Computed values

splitting of Al(C2H5)3Br* into Al(C2H5)2Br* and C2H5* on Al-terminated γ-TiAl(110) | rev-vdW-DF2 (remark: this method puts whole depositions too far uphill) | reaction energy with each species adsorbed separately: -0.47 eV
the reaction CH3NC(CH3)NCH* → CH3NC(CH3)NC* + H* on Al/Ni-terminated NiAl(110) | optB88-vdW//rev-vdW-DF2 (remark: not checked against measurements) | reaction energy with each species adsorbed separately: 0.21 eV
amorphous Si3N4 with 4.3 NH2 and 4.3 NH per nm², carrying the product of N-H* + Ru(C6H6)(chd) → N-Ru(C6H6)(chd·H)*, reaction Ru(C6H6)(chd·H)* + H2 → RuH(C6H6)(chd·H)* + H* (with that H on an atom that held the fragment), cell footprint 1.16 nm² | optB88-vdW//r²SCAN+rVV10 (remark: not checked against measurements; its edge-sharing tetrahedra may be unusually reactive; one patch of a glass that a learned potential made; the precursor's own reaction is doubtful; the slab has a lower form) | ΔE_rxn (separated reactants → adsorbed products): -0.38 eV
the reaction Ru(CH2CHCHCH2)(PhEt)* + O* → Ru(cyclo[C(CHCH3)CHCHCHCHCH])(CH2CHCHCH2)* + OH* on Ru(0001), PhEt: ethylbenzene | rev-vdW-DF2 (remark: this method puts whole depositions too far uphill) | reaction energy with each species adsorbed separately: -0.49 eV